At the LAK level, monoclinic Ni4B3 (C2/c) (r2SCAN structure, axes b < a < c) shows a constant-mean-free-path ρλ (harmonic mean over the three principal axes) of 16.2 ×10⁻¹⁶ Ω m². At the DFT-PBEsol level, YCuSi (P63/mmc) (r2SCAN structure) shows a product of bulk resistivity and electron mean free path for current along a, with constant mean free path of 19.7 ×10⁻¹⁶ Ω m², a product of bulk resistivity and electron mean free path for current along c, with constant mean free path of 26.5 ×10⁻¹⁶ Ω m² and a constant-mean-free-path ρλ (harmonic mean over the three principal axes) of 21.5 ×10⁻¹⁶ Ω m².